## Ca$_2$PtO$_4$ (Cmmm, No. 65), at T = 600 K
r2SCAN results
third-order anharmonic force in classically sampled thermal configurations as a percent of the harmonic force: 23
four-phonon scattering as a percentage of all scattering of heat-carrying phonons: 10
off-diagonal contribution to lattice thermal conductivity in percent: 3

## Al$_2$(Se$_2$O$_5$)(SeO$_3$)$_2$ (Pc, No. 7)
r2SCAN results
vibrational Helmholtz free energy at 50 K: 76 meV/atom
vibrational Helmholtz free energy at 100 K: 75 meV/atom
vibrational Helmholtz free energy at 200 K: 66 meV/atom
vibrational Helmholtz free energy at 298 K: 51 meV/atom
vibrational Helmholtz free energy at 600 K: -29 meV/atom
vibrational Helmholtz free energy at 1000 K: -189 meV/atom

## ScNiGa$_2$ (Cmcm, No. 63)
r2SCAN results
bulk resistivity at room temperature: 20.0 μΩ·cm

## dolomite-type BaSn(BO$_3$)$_2$, at T = 300 K
r2SCAN results
wavenumber below which vibrational modes carry 50% of the heat current: 52 cm^-1
wavenumber below which vibrational modes carry 90% of the heat current: 173 cm^-1